Computed values

BaNi2Zn (R-3m), (0001) surface / PET-MAD (on structures that it relaxed, not DFT) / dissociative adsorption barrier of gas-phase NH3 (MLIP, on MLIP-relaxed structures) 0.00 eV / ΔE‡(NH3* dissociation, MLIP//MLIP) 0.64 eV